First-principles data

amorphous Al48Si27Y25 oxide by r²SCAN with HSE06's shift (remark: a learned potential made the glass) → computed Tauc gap 6.15 eV, refractive index at 633 nm 1.703
amorphous As$_{20}$Se$_{50}$S$_{30}$ (at.%) by r²SCAN with HSE06's shift (remark: a learned potential made the glass; this method failed a lab check: Tauc gap, between like materials) → computed Tauc gap 1.70 eV
amorphous (B$_{2}$O$_{3}$)$_{0.316}$(SiO$_{2}$)$_{0.496}$(Li$_{2}$O)$_{0.188}$ by r²SCAN with HSE06's shift (remark: a learned potential made the glass) → computed Tauc gap 7.22 eV, refractive index at 633 nm 1.512
amorphous Ge16S48Te36 by r²SCAN with HSE06's shift (remark: a learned potential made the glass; this method failed a lab check: Tauc gap, between like materials) → computed Tauc gap 0.988 eV